SrCaF4 (I41/amd)
functional: r2SCAN meta-GGA
ΔEf: -4.2 eV atom⁻¹

LaAl (Cmcm)
functional: ab initio molecular dynamics (r²SCAN, at a learned potential's melting point)
AIMD crystal volume at the calculated melting temperature: 28.30 Å3/atom

Hf2Co17 (R-3m)
functional: r²SCAN with spin-orbit coupling in second variation
r2SCAN orbital moment on the atom with the largest magnetic moment: 0.048 μB

Ba6Y2Ga4O15 (P2/c)
functional: r2SCAN meta-GGA
modulus of rigidity: 51 GPa
Young's modulus: 130 GPa

thiospinel magnesium thiochromite(100)
functional: r²SCAN+rVV10
γ_surf: 1.0 J m-2

Y2PbTe (I41/amd)
functional: r²SCAN+rVV10
modulus of rigidity: 36 GPa
Young's modulus: 90 GPa

CuGa3P2Se2 (P-4m2)
functional: r²SCAN+rVV10
ΔEf: -0.5 eV atom⁻¹

Ra2Cu2O5 (Pna21)
functional: r²SCAN+U+rVV10
theoretical density: 7.07 g/cc
ΔE vs. competing phases: 37 meV per atom